DFT results

C20H22AuF6N2O6Sb in P-1 | r2SCAN+rVV10 | avg. Bader charge (F): -0.73 e
double perovskite Sr2NiTeO6 in C2/m | r2SCAN+U | avg. Bader charge (Sr): 1.64 e | avg. Bader charge (Ni): 1.41 e | avg. Bader charge (Te): 3.43 e | avg. Bader charge (O): -1.35 e
Ba2Pt6GeSi in C2/m | r²SCAN | avg. Bader charge (Ba): 1.38 e | avg. Bader charge (Pt): -0.74 e | avg. Bader charge (Ge): 0.44 e | avg. Bader charge (Si): 1.27 e
LiU2PuS4 in P2/m | r²SCAN | avg. Bader charge (Li): 0.91 e | avg. Bader charge (U): 1.69 e | avg. Bader charge (Pu): 1.51 e | avg. Bader charge (S): -1.45 e
Rb3Li(SeO3)2 in P-3m1 | r²SCAN | avg. Bader charge (Rb): 0.86 e | avg. Bader charge (Li): 0.94 e | avg. Bader charge (Se): 1.90 e | avg. Bader charge (O): -1.22 e
BiCoS in P213 | r²SCAN | avg. Bader charge (Bi): 0.57 e | avg. Bader charge (Co): 0.26 e | avg. Bader charge (S): -0.83 e
C6H16Cl4CoN2 in C2/c | r2SCAN+rVV10 | avg. Bader charge (N): -1.11 e | avg. Bader charge (H): 0.17 e | avg. Bader charge (Co): 1.16 e | avg. Bader charge (C): 0.17 e | avg. Bader charge (Cl): -0.69 e
ScIrPdIn in F-43m | r²SCAN | avg. Bader charge (Sc): 1.64 e | avg. Bader charge (Ir): -1.49 e | avg. Bader charge (Pd): -0.73 e | avg. Bader charge (In): 0.58 e